Simulation summary

Q: What does PBE give for Ba2ZrTe4 in I4/mmm (-2.4% biaxial strain in the (001) plane)?
A: The strain energy E_s is 10.67 meV atom⁻¹ and the average in-plane stress (σ_xx + σ_yy)/2 (tensile > 0) is -1.895 GPa.

Q: What does GFN1-xTB (tight binding) give for ordered W0.5Mo0.5S1.5Se0.5 in Cm ([001], [010] shear strain component = +4.5%) (remark: doubtful: it relaxed to a cell whose proportions differ from the given one's by over 8%)?
A: The strain energy E_s is 7.711 meV atom⁻¹ and the tangential stress is 3.117 GPa.

Q: What does MACE-MPA-0 (machine-learned potential) give for NiCuAl2 in P4/mmm (under biaxial strain of -0.5% in the (100) plane)?
A: The strain energy E_s is 0.225 meV atom⁻¹ and the average in-plane stress (σ_xx + σ_yy)/2 (tensile > 0) is -0.563 GPa.

Task: estimate the PET-OMat-S (machine-learned potential) result for A15 V3Sn (+1.5% biaxial strain parallel to (001), zero out-of-plane strain).
Answer: strain energy E_s 6.299 meV atom⁻¹ and average in-plane stress (σ_xx + σ_yy)/2 (tensile > 0) 4.242 GPa

Task: estimate the PBE result for Na2CaOF2 in P4/mmm (+1% biaxial strain parallel to (001), zero out-of-plane strain).
Answer: strain energy E_s 1.058 meV atom⁻¹ and average in-plane stress (σ_xx + σ_yy)/2 (tensile > 0) 0.941 GPa

Task: estimate the SevenNet-0 (machine-learned potential) result for GeSc2Se2Te2 in Pmm2 (under biaxial strain of +0.75% in the (010) plane).
Answer: strain energy E_s 0.817 meV atom⁻¹ and average in-plane stress (σ_xx + σ_yy)/2 (tensile > 0) 0.631 GPa

Q: What does PET-MAD-S 1.6 (machine-learned potential) give for double perovskite MgLa2TiO6 (+3% biaxial strain parallel to (001), zero out-of-plane strain)?
A: The strain energy E_s is 21.89 meV atom⁻¹ and the average in-plane stress (σ_xx + σ_yy)/2 (tensile > 0) is 9.012 GPa.

Q: What does PBE give for BaPbZr2O6 in Pmm2 (-3.6% [100] uniaxial strain, lateral dimensions fixed)?
A: The strain energy E_s is 16.92 meV atom⁻¹ and the uniaxial stress (tension positive) is -10.18 GPa.

Q: What does PBEsol give for LaTa3O9 in C2/m (+1.6% [001] uniaxial strain)?
A: The strain energy E_s is 1.968 meV atom⁻¹ and the uniaxial stress (tension positive) is 2.973 GPa.

Q: What does PET-OMAD-S (machine-learned potential) give for BaMgC2O6 in R-3m (+2.25% biaxial strain in the (10-10) plane, other dimensions held)?
A: The strain energy E_s is 6.340 meV atom⁻¹ and the average in-plane stress (σ_xx + σ_yy)/2 (tensile > 0) is 3.526 GPa.

Task: estimate the rigid-ion Morse (force field) result for ordered Zr0.25Ti0.75O2 in C222 (-2.4% [001] uniaxial strain, lateral dimensions fixed).
Answer: strain energy E_s 7.874 meV atom⁻¹ and uniaxial stress (tension positive) -8.842 GPa

Q: What does MACE-MPA-0 (machine-learned potential) give for YAuO2 in P63/mmc (under biaxial strain of -1.5% in the (0001) plane)?
A: The strain energy E_s is 4.585 meV atom⁻¹ and the average in-plane stress (σ_xx + σ_yy)/2 (tensile > 0) is -2.867 GPa.

Task: estimate the PET-OMat-S (machine-learned potential) result for Hf5C2N3 in I4/mmm (+1.2% [001] uniaxial strain).
Answer: strain energy E_s 2.292 meV atom⁻¹ and uniaxial stress (tension positive) 5.020 GPa

Q: What does PBE give for ordered Ba0.5Sr0.5ZrO3 in P4/mmm (under biaxial strain of -1.6% in the (110) plane) (remark: doubtful)?
A: The strain energy E_s is 7.687 meV atom⁻¹.

Q: What does rigid-ion Morse (force field) give for Ba2SnTiO6 in Fm-3m (-3% uniaxial strain along [110])?
A: The strain energy E_s is 9.482 meV atom⁻¹ and the uniaxial stress (tension positive) is -7.690 GPa.

Task: estimate the PET-OMat-S (machine-learned potential) result for TaVWN3 in Amm2 (+1.2% [001] uniaxial strain).
Answer: strain energy E_s 2.464 meV atom⁻¹ and uniaxial stress (tension positive) 6.434 GPa

Q: What does PBE+D3(BJ) give for ordered BiSbSe1.5S0.5Te in Pm ([100], [010] shear strain component = +2.25%)?
A: The strain energy E_s is 1.267 meV atom⁻¹ and the tangential stress is 0.635 GPa.

Task: estimate the PBE+D3(BJ) result for wurtzite InN in P63mc (+1.5% biaxial strain in the (0001) plane).
Answer: strain energy E_s 4.801 meV atom⁻¹ and average in-plane stress (σ_xx + σ_yy)/2 (tensile > 0) 3.145 GPa

Q: What does PBEsol give for FeSi-type RuSi in P213 (-1.5% [111] uniaxial strain)?
A: The strain energy E_s is 3.490 meV atom⁻¹ and the uniaxial stress (tension positive) is -5.500 GPa.

Task: estimate the PBEsol result for cubic LaAlO3 (under biaxial strain of +0.5% in the (001) plane).
Answer: strain energy E_s 0.636 meV atom⁻¹ and average in-plane stress (σ_xx + σ_yy)/2 (tensile > 0) 1.966 GPa

Q: What does MACE-MPA-0 (machine-learned potential) give for a 2D sheet of ordered WS1.5Se0.5 (ε_xx = +1.5%, other strain components zero, x ∥ shortest lattice vector)?
A: The strain energy E_s is 2.635 meV atom⁻¹ and the σ_2D (uniaxial, tensile positive) is 1.858 N/m.

Task: estimate the PBE result for KScSTe in R3m (+0.75% [11-20] uniaxial strain).
Answer: strain energy E_s 0.270 meV atom⁻¹ and uniaxial stress (tension positive) 0.451 GPa

Task: estimate the PBEsol result for Li8HfO6 in R-3 (-0.8% biaxial strain in the (0001) plane).
Answer: strain energy E_s 0.845 meV atom⁻¹ and average in-plane stress (σ_xx + σ_yy)/2 (tensile > 0) -1.771 GPa

Q: What does PET-OMat-S (machine-learned potential) give for ordered Hg0.25Zn0.75S in P3m1 (under biaxial strain of -0.75% in the (0001) plane)?
A: The strain energy E_s is 0.880 meV atom⁻¹ and the average in-plane stress (σ_xx + σ_yy)/2 (tensile > 0) is -0.882 GPa.